Relaxed structures from a DFT study of SiH3CH3 adsorbed on Si-terminated C54-TiSi2(111) precovered with 15.4 F per nm²

They can include metastable forms and reference structures, such as a clean host or a free molecule. Learned potentials proposed many of the starting structures, and made any amorphous part.

A slab (CF21H6Si49Ti24), relaxed in rev-vdW-DF2 with the first 30 atoms held:
101
Lattice="11.8869 0 0 -3.2621 11.4608 0 0 0 25" pbc="T T F"
Si 0.07 2.651 6
Si 6.014 2.651 6
Si 2.945 6.471 6
Si 8.889 6.471 6
Si -0.123 10.292 6
Si 5.82 10.292 6
Si 3.042 1.896 6.934
Si 8.986 1.896 6.934
Si -0.026 5.716 6.934
Si 5.917 5.716 6.934
Si 2.849 9.536 6.934
Si 8.792 9.536 6.934
Ti 5.072 0.384 7.256
Ti 11.016 0.384 7.256
Ti 2.004 4.204 7.256
Ti 7.947 4.204 7.256
Ti -1.065 8.024 7.256
Ti 4.879 8.024 7.256
Ti -0.968 3.448 8.19
Ti 4.975 3.448 8.19
Ti 1.907 7.269 8.19
Ti 7.85 7.269 8.19
Ti -1.162 11.089 8.19
Ti 4.782 11.089 8.19
Si 1.062 1.936 8.512
Si 7.005 1.936 8.512
Si 3.937 5.757 8.512
Si 9.88 5.757 8.512
Si 0.868 9.577 8.512
Si 6.812 9.577 8.512
Si 4.014 1.21 9.415
Si 9.955 1.178 9.422
Si 0.941 5.019 9.401
Si 6.85 4.989 9.412
Si 3.781 8.84 9.41
Si -2.115 8.872 9.417
Si -0.187 7.267 9.645
Si 5.723 7.305 9.64
Si 2.69 11.125 9.625
Si 2.88 3.455 9.697
Si 8.82 3.467 9.698
Si 8.67 11.103 9.725
Si -0.192 10.321 10.632
Si 5.948 2.65 10.749
Si 2.865 6.487 10.697
Si 8.912 6.531 10.72
Si 5.794 10.315 10.73
Si 0.059 2.686 10.771
Ti 1.753 8.747 10.925
Ti 8 1.143 11.012
Ti 2.037 1.152 11.002
Ti -1.046 4.979 10.961
Ti 4.851 4.959 11.021
Ti 7.763 8.802 10.979
Si 6.781 6.537 11.74
Si 3.638 10.273 11.798
Ti 4.938 0.297 11.898
Ti 4.7 7.983 11.938
Ti -1.125 8.078 11.883
Ti 10.907 0.322 11.997
Ti 1.856 4.198 11.981
Ti 7.729 4.157 11.978
Si 0.827 6.536 11.997
Si 3.958 2.697 12.117
Si 9.937 2.806 12.066
Si -2.095 10.36 12.068
F 8.136 0.911 13.339
Si 1.508 1.551 13.442
Si 10.185 5.503 13.364
F 1.482 5.771 13.395
Si 7.151 9.171 13.399
F 6.964 3.039 13.63
Si 4.538 5.427 13.606
F 0.819 10.899 13.618
Si 6.553 1.369 13.656
F 9.904 2.794 13.719
F 8.576 5.135 13.747
F 3.949 7.023 13.654
F -1.881 7.162 13.682
F -0.085 1.198 13.798
F 4.257 2.53 13.766
F 1.377 3.213 13.795
F 5.551 8.839 13.784
Si 0.211 9.312 13.802
F 6.977 10.814 13.764
F 1.614 8.649 14.27
F 5.896 5.591 14.47
F 3.536 4.81 14.691
F -0.947 5.103 14.711
F 7.891 8.652 14.713
F 2.188 1.022 14.781
F 6.425 1.141 15.226
F -0.606 9.454 15.168
H 8.512 3.66 15.973
H 9.545 0.771 16.094
H -0.604 2.409 16.48
Si 9.969 1.901 16.976
C 8.675 3.26 16.982
H 7.713 2.88 17.357
H 8.988 4.092 17.628
H 10.166 1.359 18.353

A slab (CF21H6Si49Ti24), relaxed in rev-vdW-DF2 with the first 30 atoms held:
101
Lattice="11.8869 0 0 -3.2621 11.4608 0 0 0 25" pbc="T T F"
Si 0.07 2.651 6
Si 6.014 2.651 6
Si 2.945 6.471 6
Si 8.889 6.471 6
Si -0.123 10.292 6
Si 5.82 10.292 6
Si 3.042 1.896 6.934
Si 8.986 1.896 6.934
Si -0.026 5.716 6.934
Si 5.917 5.716 6.934
Si 2.849 9.536 6.934
Si 8.792 9.536 6.934
Ti 5.072 0.384 7.256
Ti 11.016 0.384 7.256
Ti 2.004 4.204 7.256
Ti 7.947 4.204 7.256
Ti -1.065 8.024 7.256
Ti 4.879 8.024 7.256
Ti -0.968 3.448 8.19
Ti 4.975 3.448 8.19
Ti 1.907 7.269 8.19
Ti 7.85 7.269 8.19
Ti -1.162 11.089 8.19
Ti 4.782 11.089 8.19
Si 1.062 1.936 8.512
Si 7.005 1.936 8.512
Si 3.937 5.757 8.512
Si 9.88 5.757 8.512
Si 0.868 9.577 8.512
Si 6.812 9.577 8.512
Si 4.026 1.205 9.424
Si 9.955 1.175 9.428
Si 0.958 5.013 9.427
Si 6.848 4.969 9.414
Si 3.765 8.833 9.416
Si -2.094 8.874 9.406
Si 5.697 7.312 9.628
Si 2.703 11.11 9.626
Si 2.904 3.433 9.67
Si 8.822 3.468 9.704
Si -0.167 7.253 9.687
Si 8.668 11.096 9.722
Si -0.204 10.336 10.62
Si 5.929 2.633 10.747
Si -0.009 2.656 10.744
Si 2.836 6.458 10.74
Si 8.961 6.569 10.699
Si 5.773 10.301 10.725
Ti 7.989 1.134 11.014
Ti 2.013 1.176 10.998
Ti 4.872 4.946 11.009
Ti -1.027 4.989 11.011
Ti 1.734 8.743 10.953
Ti 7.792 8.839 10.959
Si 6.841 6.595 11.674
Si 3.638 10.271 11.832
Ti 4.942 0.31 11.868
Ti 1.873 4.157 11.886
Ti -1.121 8.111 11.897
Ti 10.867 0.303 11.983
Ti 7.717 4.181 11.966
Ti 4.678 7.949 11.95
Si 9.9 2.806 12.077
Si -2.091 10.396 12.092
Si 3.929 2.633 12.196
Si 0.847 6.484 12.239
F 8.059 0.962 13.343
Si 1.388 1.621 13.42
F 5.047 5.101 13.367
Si 10.141 5.509 13.414
Si 7.141 9.148 13.376
Si 6.474 1.435 13.643
F 6.911 3.102 13.604
F 3.672 7.063 13.581
F 0.695 11.07 13.584
F 9.841 2.815 13.728
F 1.165 3.273 13.747
F 8.492 5.214 13.731
Si 3.405 5.376 13.652
F -1.846 7.185 13.692
F 6.847 10.774 13.735
F -0.181 1.169 13.79
F 5.576 8.663 13.794
Si 0.285 9.422 13.776
F 4.136 2.745 13.861
F 1.001 6.53 13.902
F 1.784 9 14.219
F 7.922 8.684 14.688
F 2.092 1.143 14.765
F -1.119 5.068 14.807
F 6.34 1.223 15.215
F 3.28 5.182 15.224
F -0.522 9.449 15.154
H 8.463 3.636 15.985
H 9.48 0.747 16.089
H -0.657 2.372 16.484
Si 9.913 1.869 16.979
C 8.627 3.236 16.995
H 7.666 2.862 17.375
H 8.951 4.066 17.638
H 10.108 1.317 18.352

A slab (F21Si48Ti24), relaxed in rev-vdW-DF2 with the first 30 atoms held:
93
Lattice="11.8869 0 0 -3.2621 11.4608 0 0 0 25" pbc="T T F"
Si 0.07 2.651 6
Si 6.014 2.651 6
Si 2.945 6.471 6
Si 8.889 6.471 6
Si -0.123 10.292 6
Si 5.82 10.292 6
Si 3.042 1.896 6.934
Si 8.986 1.896 6.934
Si -0.026 5.716 6.934
Si 5.917 5.716 6.934
Si 2.849 9.536 6.934
Si 8.792 9.536 6.934
Ti 5.072 0.384 7.256
Ti 11.016 0.384 7.256
Ti 2.004 4.204 7.256
Ti 7.947 4.204 7.256
Ti -1.065 8.024 7.256
Ti 4.879 8.024 7.256
Ti -0.968 3.448 8.19
Ti 4.975 3.448 8.19
Ti 1.907 7.269 8.19
Ti 7.85 7.269 8.19
Ti -1.162 11.089 8.19
Ti 4.782 11.089 8.19
Si 1.062 1.936 8.512
Si 7.005 1.936 8.512
Si 3.937 5.757 8.512
Si 9.88 5.757 8.512
Si 0.868 9.577 8.512
Si 6.812 9.577 8.512
Si 4.014 1.211 9.414
Si 9.956 1.178 9.423
Si 0.941 5.019 9.401
Si 6.85 4.989 9.412
Si 3.781 8.839 9.409
Si -2.116 8.872 9.417
Si -0.187 7.267 9.645
Si 5.723 7.304 9.64
Si 2.69 11.126 9.624
Si 2.88 3.456 9.695
Si 8.821 3.466 9.7
Si 8.67 11.103 9.726
Si -0.192 10.321 10.632
Si 5.949 2.651 10.748
Si 2.865 6.487 10.696
Si 8.911 6.531 10.721
Si 5.795 10.316 10.73
Si 0.058 2.684 10.773
Ti 1.753 8.747 10.925
Ti 8 1.144 11.012
Ti 2.037 1.151 11.001
Ti -1.047 4.979 10.961
Ti 4.851 4.959 11.02
Ti 7.763 8.803 10.98
Si 6.78 6.537 11.741
Si 3.637 10.272 11.794
Ti 4.938 0.297 11.897
Ti 4.7 7.984 11.937
Ti -1.126 8.077 11.883
Ti 10.909 0.322 11.999
Ti 1.856 4.198 11.979
Ti 7.73 4.157 11.98
Si 0.826 6.535 11.997
Si 3.958 2.698 12.114
Si 9.938 2.806 12.072
Si -2.096 10.36 12.068
F 8.137 0.909 13.338
Si 1.512 1.549 13.44
Si 10.183 5.5 13.366
F 1.483 5.77 13.394
Si 7.149 9.174 13.399
F 6.964 3.038 13.63
Si 4.537 5.429 13.604
F 0.821 10.897 13.616
Si 6.554 1.369 13.654
F 9.91 2.786 13.723
F 3.946 7.024 13.653
F -1.883 7.16 13.682
F -0.078 1.195 13.809
F 4.26 2.529 13.762
F 1.38 3.212 13.793
F 8.578 5.129 13.75
F 5.549 8.842 13.782
Si 0.212 9.31 13.802
F 6.974 10.817 13.773
F 1.614 8.648 14.271
F 5.895 5.596 14.467
F 3.536 4.809 14.689
F -0.941 5.103 14.707
F 7.888 8.652 14.712
F 2.198 1.024 14.779
F 6.432 1.136 15.224
F -0.606 9.455 15.166
